Simulation summary

formula, space group, case, experiment, theory, remark, result
hexagonal AuNaTe(11-22) surface, P6_3/mmc, -, -, r2SCAN, -, surface energy σ 0.2 J/m²
monoclinic Cu4Sr3Sb4, C2/m, -, -, r2SCAN, -, V/N 25 A^3/atom
rhombohedral Hg2Ni3S2, R-3m, -, -, r2SCAN, -, net magnetization 0.0 μB per atom
orthorhombic Pb3GeS4, Pmn2_1, -, -, r2SCAN+rVV10, -, mass per unit volume 6.72 g cm⁻³; E_compound − E_competing phases 46 meV atom⁻¹; cohesive energy 3.76 eV atom⁻¹
scheelite-type MoCaO4, I4_1/a, -, density 4.3 g/cm³ (powellite), r2SCAN+rVV10, -, mass per unit volume 4.34 g cm⁻³; E_compound − E_competing phases -207 meV atom⁻¹; cohesive energy 6.06 eV atom⁻¹
RbVO3, Pbcm, -, -, HSE06, -, heat of formation -2.4 eV atom⁻¹
MgB4, Pnma, -, -, G0W0@r2SCAN, -, calculated minimum direct G0W0 band gap without excitonic effects 1.22 eV
karrooite (Ti2MgO5), -, -, -, Boltzmann equation in the hybrid HSE06, -, "coherence fraction κ_C/κ_L at room temperature (HSE06, BTE) 8.00 %; lattice thermal conductivity anisotropy ratio κ_max/κ_min at room temperature (BTE, HSE06) 1.20; phonon thermal conductivity κ_ph at room temperature in the direction of poorest heat conduction, calculated with HSE06 9.10 W/m·K; mean ratio of phonon linewidth to phonon frequency at room temperature from the Boltzmann equation with HSE06 force constants 2.90 %; HSE06-BTE ⟨κ_l⟩ at room temperature 9.93 W/m·K"
tetragonal Tl4LiF5, I4/m, -, -, r2SCAN+rVV10, -, modulus of rigidity (G) 15 GPa; Young's modulus 39 GPa
Li3MgZn, R3m, (01-12) surface, -, r2SCAN, -, surface energy σ 0.6 J/m²
orthorhombic Si2TeS, Pmc2_1, -, -, r2SCAN, -, V/N 23 A^3/atom
orthorhombic Ga2Rb3As2(001) surface, Immm, -, -, r2SCAN+rVV10, -, surface energy σ 0.2 J/m²
cubic Ga4Ni4Y3, I-43m, -, -, r2SCAN, -, direction-averaged CLTE at room temperature (full QHA with r2SCAN) 11.9 ppm/°C; percentage of the positive CTE contribution offset by negative-Grüneisen modes at room temperature (r2SCAN) 0.00 %
rhombohedral VSiO3, R-3, temperature: 300, -, HSE06, -, "4ph share of the total scattering rate of heat-carrying phonons at room temperature (HSE06 phonon BTE) 1.6 %; phonon mean free path at which the normalized cumulative κ_L reaches 0.5 (BTE with HSE06, T = 300 K) 76.9 nm"
MgZrAl2, P4/mmm, -, -, "Meep, on r2SCAN", -, wire-grid polarisation extinction ratio for 365 nm light 31.6 dB; optical transmission through the wire-grid polarizer (WGP) at 365 nm 65 %
rhombohedral ZrMgO3, R3c, -, -, G0W0@r2SCAN (with r2SCAN's spin-orbit coupling added), -, calculated minimum direct band gap (G0W0+SOC) 7.20 eV; calculated energy of the minimum direct gap above E_g in G₀W₀ with SO coupling 0.00 eV
LiYPdGe2, I-4m2, -, -, r2SCAN, -, V/N 18 A^3/atom
monoclinic Al2InAs3, Cc, -, -, r2SCAN+rVV10, -, "r2SCAN-BTE κ_l ∥ a at room temperature 21.59 W/m·K; κ_lat,b (300 K, BTE, r2SCAN) 18.62 W/m·K; lattice thermal conductivity κ_L in the c direction at room temperature from the phonon BTE with the r2SCAN functional 20.03 W/m·K; κ-weighted median phonon MFP (r2SCAN, BTE, 300 K) 352.4 nm; κ_L (avg., isotopically pure, 300 K, r2SCAN-BTE) 20.16 W/m·K; 4ph scattering rate Γ_4ph normalised by the total rate for heat-carrying modes at room temperature (BTE with r2SCAN force constants) 11.1 %"
NaLiCrO4, Cmcm, -, -, r2SCAN+U, -, bulk modulus B 49 GPa
rhombohedral Cu3TbTe3, R-3, -, -, "r2SCAN, on the structure from HSE06, of the electrons alone, at long wavelengths", -, refractive index n (r2SCAN) 3.460; optical birefringence from the r2SCAN functional 0.187
Ti3N, R-3c, -, -, r2SCAN, -, imaginary part of the interband dielectric function averaged over 800–2500 nm 31.4; ⟨σ_abs⟩/V over the 700–1350 nm band for a small sphere in H₂O 4.5 μm² per μm³; ⟨σ_abs⟩/V over the 400–700 nm band for a small sphere in H₂O 14.9 μm² per μm³
tetragonal MnMoTa4(001) surface, P4/mmm, no spin, -, r2SCAN, -, workfunction 4.0 eV
anti-CdI2-type Ti2O, P-3m1, -, -, r2SCAN, -, "electrical resistivity due to phonon scattering at room temperature in the direction of highest conductivity, calculated with r²SCAN 12.33 micro-ohm cm; r2SCAN electrical resistivity anisotropy ratio (max/min) 2.23; r2SCAN electron-phonon resistivity at 77 K in the Ziman approximation 1.15 micro-ohm cm; r2SCAN phonon-limited TCR at room temperature 0.435 % per K; Drude mean free time of electrons at room temperature from the r2SCAN functional 17.4 fs; plasma energy ħω_p (r2SCAN) 3.80 eV"
ZnMoO2, R-3m, -, -, HSE06, -, calculated bandgap energy 0.0 eV
orthorhombic Be2CdSe3, Fdd2, -, -, r2SCAN's bands fitted to HSE06's (with spin-orbit coupling), -, HSE06+SOC band gap of the bands used 3.27 eV
BeFe2O4, Pnma, -, -, r2SCAN+U, -, V/N 9 A^3/atom
BiInTe, P21/m, -, -, HSE06, -, heat of formation -0.3 eV atom⁻¹
cubic VCu3Se4(111) surface, P-43m, -, -, r2SCAN, may be polar, surface energy σ 0.6 J/m²
orthorhombic ZnNi3Y4, Pmm2, -, -, r2SCAN, -, modulus of rigidity (G) 22 GPa; Young's modulus 60 GPa
trigonal AlGaCu2O4, P-3m1, -, -, a thermal average over PBEsol's bands (fitted to HSE06's), -, "m*_cond (electrons, HSE06 bands) 0.565 m_0"
monoclinic YK3F6, -, -, -, r2SCAN0, -, calculated bandgap energy 10.0 eV
cubic Cr2MnSe2S2, F-43m, -, -, r2SCAN, -, heat of formation -1.0 eV atom⁻¹